DFT results

The (100) surface of Ba2CdBi2 (space group Cmc21) (10.0 Å film) was studied in HSE06, where its electron affinity χ equals 3.02 eV.

The (110) surface of CsTiSeS2 (space group P-1) (13.7 Å film) was studied in PBEsol, where its electron affinity χ equals 3.66 eV.

Within r2SCAN+rVV10, a (010)-oriented surface of Sc<sub>3</sub>BiS<sub>6</sub> (space group P2<sub>1</sub>/m) (5.6 Å film) is found to have an electron affinity χ of 4.43 eV.

A (100)-oriented surface of Ba<sub>2</sub>CuGe<sub>2</sub>O<sub>7</sub> (space group P-42<sub>1</sub>m) (8.5 Å film) was studied in HSE06, where its electron affinity χ equals 2.64 eV.

A nanosheet of In<sub>2</sub>SSe<sub>2</sub> (space group C2/m) (2 layers) was studied in LDA, where its electron affinity χ equals 5.06 eV.

The (100) surface of W2MoVO8 (space group Cmm2) (10.2 Å film) was studied in r2SCAN (remark: doubtful), where its electron affinity χ equals 4.47 eV.

The (11-20) surface of CaHfO3 (space group R-3) (8.3 Å film) was studied in AM05, where its electron affinity χ equals 1.73 eV.

A (11-20)-oriented surface of Cd<sub>4</sub>ZnSe<sub>5</sub> (space group R3m) (6.3 Å film) was studied in r2SCAN, where its electron affinity χ equals 3.95 eV.

Within TM, a (001)-oriented surface of RbSb (space group P2<sub>1</sub>2<sub>1</sub>2<sub>1</sub>) (12.7 Å film) is found to have an electron affinity χ of 1.29 eV.

A (010)-oriented surface of Al<sub>2</sub>PN (space group Cm) (10.4 Å film) was studied in PBEsol+D3, where its electron affinity χ equals 3.14 eV.

Within TPSS, a (11-20)-oriented surface of Li<sub>2</sub>SrSe<sub>2</sub> (space group P-3m1) (6.4 Å film) is found to have an electron affinity χ of 2.06 eV.

A nanosheet of W<sub>2</sub>Mo<sub>3</sub>S<sub>4</sub>Se<sub>6</sub> (space group Cm) (1 layer) was studied in HSE12s, where its electron affinity χ equals 3.96 eV.